r²SCAN+rVV10 predicts that NiCoP₂S₆ (C2) has an average QTAIM atomic volume of Ni of 10.5 Å^3, an average QTAIM atomic volume of Co of 10.8 Å^3, an average QTAIM atomic volume of P of 10.9 Å^3 and an average QTAIM atomic volume of S of 24.0 Å^3.

r2SCAN gives the Sc-Pd-In compound ScPd₅In₄ (P4/mmm) an average QTAIM atomic volume of Sc of 10.4 Å^3, an average QTAIM atomic volume of Pd of 19.6 Å^3 and an average QTAIM atomic volume of In of 16.7 Å^3.

r2SCAN predicts that Hf2Cu3Ga4 (Cmce) has an average QTAIM atomic volume of Hf of 15.2 Å^3, an average QTAIM atomic volume of Cu of 14.1 Å^3 and an average QTAIM atomic volume of Ga of 15.8 Å^3.

r²SCAN+U gives FeAsO₄ (I-4) an average QTAIM atomic volume of Fe of 10.1 Å^3, an average QTAIM atomic volume of As of 7.9 Å^3 and an average QTAIM atomic volume of O of 19.2 Å^3.